Q: What does r2SCAN+rVV10 give for CeNi2Ga (Pmma)?
A: The ΔHf is -0.49 eV atom⁻¹.